First-principles data

* Nb₂FeNiSn₂ (No. 122): PET-OMat-S (machine-learned potential) C44 59.65 GPa, Hill-averaged Poisson ratio 0.288, longitudinal wave velocity of the polycrystalline aggregate 5.422 km s⁻¹, S-wave velocity of the polycrystalline material 2.960 km s⁻¹, θD from the mean sound velocity 375.5 K
* LaPbSbO₆ (No. 149): MACE-MPA-0+D3(BJ) (machine-learned potential) C44 49.21 GPa, Hill-averaged Poisson ratio 0.328, longitudinal wave velocity of the polycrystalline aggregate 4.998 km s⁻¹, S-wave velocity of the polycrystalline material 2.528 km s⁻¹, θD from the mean sound velocity 342.0 K
* CdHg₃ZnS₅ (No. 160): DFT-PBEsol C44 16.02 GPa, Hill-averaged Poisson ratio 0.370, longitudinal wave velocity of the polycrystalline aggregate 3.642 km s⁻¹, S-wave velocity of the polycrystalline material 1.655 km s⁻¹, θD from the mean sound velocity 192.7 K
* YZrB₄ (No. 191): PET-OMat-S (machine-learned potential) C44 205.4 GPa, Hill-averaged Poisson ratio 0.125, longitudinal wave velocity of the polycrystalline aggregate 8.912 km s⁻¹, S-wave velocity of the polycrystalline material 5.834 km s⁻¹, θD from the mean sound velocity 852.6 K